According to HSE06, S on As's site with added H near the interface of Al2O3 on As-terminated In0.5Ga0.5As(001) (4.0 Å into the In0.5Ga0.5As from interface 1, the upper As-terminated (001) face of In0.5Ga0.5As against Al2O3) (remark: one site in one model; this method missed its lab check) has an isotropic hyperfine coupling constant A_iso of the 69Ga nucleus with the most spin density, charge state +1 of 3757.2 MHz.
According to HSE06, a V_N–H complex near the Al2O3/Al0.25Ga0.75N(0001) interface (Ga-face Al0.25Ga0.75N(0001)/Al2O3, interface no. 1, 1.5 Å on the Al0.25Ga0.75N side) (remark: one site in one model; the passivant doesn't stay bonded at the defect; its depth differs with its charge; this method missed its lab check) has an isotropic hyperfine coupling constant A_iso of the 69Ga nucleus with the most spin density, charge state +3 of 2212.9 MHz.
According to HSE06, gallium vacancy near the heterointerface of pseudomorphic In0.5Ga0.5As grown on InP(001) (depth 8.1 Å in In0.5Ga0.5As from interface 1, 4 As nearest neighbours) (remark: one site in one model; the defect moves or rebonds away from this site; this method missed its lab check) has an isotropic hyperfine coupling constant A_iso of the 69Ga nucleus with the most spin density, charge state 0 of 2038.9 MHz.